Computed values

According to PBEsol (partly with r²SCAN force constants) + T-matrix and Boltzmann transport, La on B's site in BN (space group F-43m) (neutral, 1e20 defects/cm³) (remark: the same calculation in r2SCAN missed its lab check; from a small supercell, whose images affect the defect strongly) has a reduction in lattice thermal conductivity at room temperature of 70 % and an increase in thermal resistivity at room temperature of 2.7 m K/kW. At the HISS level, the In vacancy in c-indium(III) oxide (In site surrounded by 6 O atoms averaging 2.19 Å away, m<sub>tot</sub>(q = +2) = 3 μB, m<sub>tot</sub>(q = +1) = 2 μB) (remark: the same atoms are lower as another defect; the spin is unsure; such barriers missed their lab check, and real ones can be far lower) shows an electron capture barrier from Marcus theory (initial charge state +2) of 0.30 eV. At the ωB97M-V/C-PCM//B3LYP-D4 level, hydrolytic cleavage of the silicon–oxygen bond of the low-k organosilicate model compound Si(CH<sub>3</sub>)<sub>3</sub>-OSiH<sub>3</sub> by H<sub>3</sub>O⁺ in aqueous acid (adduct-free direct pathway, 1 M etchant, 3 added explicit waters) (remark: this method missed its lab check; probably too high, as the hydronium must stay beside the bond) shows an effective activation Gibbs energy at 25 °C (maximum rise above the lowest preceding minimum, reactants included) of 98.4 kJ/mol and a per-bond log10 TST rate (rate in s⁻¹) for 1 M etchant at T = 25 °C of -4.4. At the r²SCAN+rVV10 level, Sc-doped wurtzite AlN with Sc on 8.33% of cation sites ((0001) film, equibiaxial strain +2%, one SQS realization (Al<sub>44</sub>Sc<sub>4</sub>N<sub>48</sub>), single polarization domain) (remark: not checked against measurements) shows a substrate-clamped piezoelectric constant d<sub>33</sub>,f in the out-of-plane direction of 8.12 pm/V. According to PBE0-D3(BJ), gaseous Ti(OH)4 has a r(Ti-O) between the central atom and the ligand of 1.802 Å, a q<sub>IAO</sub> of the central Ti of 1.58 e and a Bader charge of the central Ti atom of 2.36 e. According to RPBE//rev-vdW-DF2, the reaction TiCpNCl2* + H* → TiCpNCl* + HCl* on N/Ti-terminated TiN(100) (remark: a lower minimum lies just before the saddle; probably too high; only an estimate, as no saddle converged; a reactant or product has no intact minimum) has an E<sub>a</sub> relative to separately adsorbed reactants of 1.86 eV. At the r²SCAN ΔSCF on r²SCAN+rVV10 geometries level, a Cl atom (bonded to 3 Ru of the surface) of reacted Si(nPr)Cl3 (split into C3H7Cl2Si (on Ru) and Cl (on Ru)) on uncovered (0001) face of ruthenium (at a coverage of 0.99/nm²) (remark: its lab check passed, but had no case like this; other products may be lower) shows an E<sub>B</sub>(Cl 2p3/2) (E<sub>F</sub> = 0, calibrated to one experimental line) of 198.89 eV. At the r2SCAN level, an O atom (bonded to 1 In and 2 Ga; 2.47 Å from the defect) at an O vacancy holding two H (charge 0; as two H on metals; the missing O was bonded to 2 Ga and 1 Zn; nearest metals Ga at 1.7 Å, Ga at 1.9 Å, Zn at 2.0 Å, Zn at 3.8 Å and In at 3.9 Å) in InGaZnO<sub>4</sub> with an amorphous structure (remark: such values missed their lab check; a learned potential made the glass) shows a ¹⁷O quadrupolar coupling constant C_Q of 6.87 MHz and a quadrupole asymmetry parameter η of 0.14. According to HSE06, a substitutional O atom in silicon (Si) (charge state 0, optimized geometry with off-center O, similar to an interstitial-vacancy complex) (remark: from a small supercell, whose images affect the defect strongly) has an on-site force constant of O along the softest direction of 2.8 eV/Å², an intermediate principal on-site spring constant k<sub>mid</sub> of oxygen of 5.5 eV/Å² and a largest eigenvalue of the on-site force-constant matrix of O of 35.0 eV/Å². At the ωB97M-V//r²SCAN+rVV10 level, the reaction [C5HF6O2]* + MoO2Cl2 → Cl* + [C5HF6O2]MoO2Cl at a full inhibitor layer of hexafluoroacetylacetone (enol) (bound by Hhfac + OH* → C5HO2F6* + H2O; 2.7 per nm²), less one molecule per cell, on amorphous Al<sub>2</sub>O<sub>3</sub> with 7.2 OH per 100 Å² of surface (slab cell with a surface area of 1.11 nm²) (remark: not checked against measurements; one patch of a glass that a learned potential made; the slab has a lower form) shows an energy of the separated products relative to the separated reactants of 1.02 eV. At the ωB97M-V//r²SCAN+rVV10 level, the reaction Si* + F* + Al(CH3)3(g) → Si(CH3)* + AlF(CH3)2(g) at a top Si atom (originally bonded to 3 O and 1 F) on amorphous SiO2 with 4.1 F per nm² (1.45 nm² cell) (remark: not checked against measurements; one patch of a glass that a learned potential made) shows a reaction energy of ligand uptake of -0.72 eV. According to B2GP-PLYP-D3(BJ)//ωB97X-D3(BJ), the gas-phase dissociative electron attachment e⁻ + WFCl4 → WCl4⁻ + F (remark: not checked against measurements) has a thermochemical onset at 0 K of 2.25 eV. At the a collision-limit estimate on ωB97M(2)//PBE0-D3(BJ) level, the gas-phase reaction RuCpEt(CO)2 → RuCp(CO)2 + Et (remark: not checked against measurements) shows a log₁₀ of the upper-bound high-pressure-limit rate coefficient in s⁻¹ at 200 °C of -6.0, a log₁₀ of the upper-bound high-pressure-limit rate coefficient in s⁻¹ at 300 °C of -1.4 and a log₁₀ of the upper-bound high-pressure-limit rate coefficient in s⁻¹ at 400 °C of 1.8. At the scalar-relativistic Hartree-Fock level, an isolated pair of neutral Ge and Os atoms (lowest electronic state found, relative to the separate atoms) (remark: not checked against measurements) shows an interatomic potential energy U(r) at r = 0.8 Å of 486.1 eV and an interatomic potential energy U(r) at r = 0.9 Å of 297.5 eV. According to r²SCAN ΔSCF, a hydroxyl's O at interstitial H (charge -1; with two electrons trapped on metals) in amorphous Ga-Zn mixed oxide with a molar Ga-to-Zn ratio of 5:1 (remark: a learned potential made the glass; some sites may ionize in a larger cell; some sites include a lasting rearrangement of the glass; most sites are probably less stable than at charge +1) has a 1-standard-deviation spread of the O 1s XPS chemical shift over 8 sites of 0.73 eV. According to ωB97M-V/SMD//B3LYP-D4, OH⁻-induced splitting of B(OH)<sub>2</sub>-OB(OH)<sub>2</sub> (B<sub>2</sub>O<sub>3</sub> model cluster) at its B–O bond under aqueous conditions (3 extra explicit H2O, [etchant] = 1 M, associative alternative to the lowest pathway found) (remark: this method missed its lab check) has an effective activation Gibbs energy at 25 °C (maximum rise above the lowest preceding minimum, reactants included) of 43.5 kJ/mol. According to r²SCAN+rVV10//rev-vdW-DF2, the reaction Ir(MeCp)(chd)(g) → Ir(s) + chd(g) + 17/18 cyclo[C(CH2)CHCHCHCH](g) + 1/3 CH4(g) (chd: 1,3-cyclohexadiene) (remark: this method missed its lab check, putting depositions too far uphill) has a ΔE<sub>elec</sub> of reaction of 0.55 eV, a Δ<sub>r</sub>G at 200 °C, p<sub>i</sub> = 1 bar for every gas of -0.61 eV, a Δ<sub>r</sub>G at 300 °C, p<sub>i</sub> = 1 bar for every gas of -0.82 eV and a Δ<sub>r</sub>G at 400 °C, p<sub>i</sub> = 1 bar for every gas of -1.04 eV. According to scalar-relativistic MP2, an isolated neutral Sc–Mo atom pair (lowest state found, impact parameter b = 0, vs. E<sub>cm</sub>) (remark: not checked against measurements; less sure, as one determinant describes the pair poorly; far from CCSD(T), as second order isn't enough) has a distance of closest approach r<sub>0</sub> at E = 1 eV of 1.630 Å. At the r2SCAN level, V_O–S complex near the a-Al<sub>2</sub>O<sub>3</sub>/a-InGaZnO<sub>4</sub> interface (0.4 angstroms inside the Al<sub>2</sub>O<sub>3</sub> (amorphous) from interface 2) (remark: one site in one model; includes a wider rearrangement of the stack; an unsure charge correction; a lower structure may be missing; not checked against measurements) shows a passivation reaction energy (negative if exothermic) exchanging atoms with orthorhombic S8 (Fermi level at mid-gap of amorphous InGaZnO4) of 0.11 eV and a reaction energy of defect + H<sub>2</sub>S → passivated defect + H<sub>2</sub> (negative if exothermic), Fermi level at mid-gap of amorphous InGaZnO<sub>4</sub> of 0.39 eV. According to ωB97M-V//ωB97X-D3(BJ), the appearance of H⁺ from gaseous SO<sub>2</sub>H<sub>2</sub> under electron impact (co-products: HSO<sub>2</sub> + 2 e⁻) (remark: not checked against measurements) has a thermochemical onset at 0 K of 16.38 eV. At the scalar-relativistic r²SCAN level, an isolated neutral Se–Re atom pair (lowest electronic state found, relative to the separated-atom limit) (remark: not checked against measurements; lacks spin-orbit coupling, which matters here) shows an interatomic potential energy U(r) at r = 1 Å of 198.8 eV, an interatomic potential energy U(r) at r = 1.1 Å of 125.4 eV, an interatomic potential energy U(r) at r = 1.2 Å of 79.57 eV, an interatomic potential energy U(r) at r = 1.3 Å of 49.85 eV, an interatomic potential energy U(r) at r = 1.4 Å of 30.13 eV and an interatomic potential energy U(r) at r = 1.5 Å of 17.38 eV. At the ωB97M-V/SMD//B3LYP-D4 level, the aqueous cleavage of the Si-N bond of Si(NHSiH3)3-NH2 (a cluster model of silicon nitride) by HF with HCl (3 further explicit waters, etchant at 1 mol/L, its parts already together, associative path) (remark: this method missed its lab check) shows a product complex (PC) electronic energy relative to infinitely separated reactants of -183.9 kJ/mol. According to r²SCAN+rVV10, one Ne atom in PSG with a cation fraction P/(P + Si) of 1/9 (model Si<sub>32</sub>P<sub>4</sub>O<sub>74</sub>) (remark: not checked against measurements; the glass is a bond-switching model; in some cells the top is approximate, as no saddle converged) has a median E<sub>a</sub> for permeation (highest transition state on the easiest route through the glass vs. the free gas, n = 5 cells) of 0.27 eV, a gas permeation activation barrier with zero-point vibrational energy (free gas to the highest point on the easiest path through the amorphous matrix, median for 5 cells) of 0.29 eV, a median diffusion barrier over 5 cells (highest point on the lowest-barrier path through the glass, relative to the lowest-energy site) of 0.42 eV and a diffusion activation barrier E<sub>D</sub> with zero-point vibrational energy (deepest well to the highest point on the easiest path through the amorphous matrix, median for 5 cells) of 0.44 eV. According to PBE0-D3(BJ)//ωB97X-D3(BJ), the gas-phase dissociative electron attachment e⁻ + GeMe3(NHMe) → GeMe2(NHMe)⁻ + CH3 (remark: not checked against measurements) has a thermochemical onset at 0 K of 2.07 eV.